First-principles data

We ran PBEsol ΔSCF on r2SCAN+rVV10 geometries on an N atom (in Cl2H3HfN2; bonded to H, N and Hf; accepting an H bond from O) of the adsorbed product of the step O-HfCl3* + N2H4 → O-HfCl2(NHNH2)* + HCl (earlier: HfCl4 binds at O-H and loses Cl as HCl) on α-cristobalite SiO2(101) with 4.9 single silanols per nm² (coverage 0.61 per nm²) (remark: its lab check passed, but had no case like this; the product may have lower forms) and found that its core-level N 1s binding energy (from the vacuum level of the adsorbate-free surface, calibrated to one measured line) is 404.74 eV.
We ran r2SCAN ΔSCF on r2SCAN+rVV10 geometries on a surface N atom (bonded to H and Si, and to Ta of the adsorbate; donating an H bond to N; 0.1 Å above the adsorbate-free surface's top heavy atom) beside the adsorbed product of the step N-Ta(NMe2)4* + NH3 → N-Ta(NH2)(NMe2)3* + HNMe2 (earlier: Ta(NMe2)5 binds at N-H and loses NMe2 as HNMe2) on NH2- and NH-covered beta-phase Si3N4(0001) (6.0 and 6.0 per nm², respectively) (coverage 0.67 per nm²) (remark: its lab check passed, but had no case like this; the product may have lower forms) and found that its core-level N 1s binding energy (from the vacuum level of the adsorbate-free surface, calibrated to one measured line) is 400.98 eV, its core-level N 1s binding-energy shift (relative to the substrate's own line) is 0.56 eV, its initial-state part of the N 1s shift (relative to the substrate's own line) is 0.66 eV and its final-state (screening) part of the N 1s shift (relative to the substrate's own line) is -0.10 eV.